Calculations on monoclinic Pd$_6$CuIn$_2$ (No. 12) with DFT-LDA yield a density of states within about 0.2 eV of the Fermi level of 0.395 states/eV per atom.